First-principles data

GAM predicts that tetragonal cobalt aluminum germanide (Co2AlGe) [P4/mmm, no. 123] (on the lattice of Co2AlSi) has a calculated band gap of 0.00 eV.

HSE06 predicts that InGa5As6 [P31m] (+3% uniaxial strain along [11-20]) has a calculated band gap of 0.76 eV.

r²SCAN0 predicts that rhombohedral potassium barium molybdenum oxide (K2BaMo2O8) [R-3m, no. 166] (+2% uniaxial strain along [1-100], other dimensions held) has a calculated band gap of 7.06 eV.

v2-sregTM gives rhombohedral barium iridium fluoride (BaIrF6) [R-3m, no. 166] (+1.5% biaxial strain in the (11-20) plane, other dimensions held) a calculated band gap of 0.00 eV.

PBEsol gives tetragonal Rb2N3I [P4/mbm, no. 127] a calculated band gap of 4.07 eV.

HISS gives rhombohedral Lu2AsBi [R-3m, no. 166] a calculated band gap of 0.00 eV.

r²SCAN+rVV10 predicts that orthorhombic Al3NiCu2Ti2Hf [Amm2, no. 38] has a calculated band gap of 0.00 eV.

rVV10 gives trigonal CdAt2 [P-3m1, no. 164] a calculated band gap of 0.95 eV.

r²SCAN gives tetragonal Al4Ga3InCa2Ba2 [I4mm, no. 107] a calculated band gap of 0.00 eV.

PBEsol gives monoclinic strontium calcium oxide (Sr5CaO6) [C2/m, no. 12] a calculated band gap of 3.22 eV.

HSE06 gives tetragonal Mo-Rh-Sn compound MoRh6Sn [P4/mmm, no. 123] (on the lattice of MoRh6Ga) a calculated band gap of 0.00 eV.

HSE06 gives tetragonal MgSiN2 [I-42d, no. 122] (on the lattice of CdSiN2) a calculated band gap of 4.60 eV. In experiments on unstrained MgSiN2 (Pna21), the band gap is 5.6 eV (X-ray emission and absorption).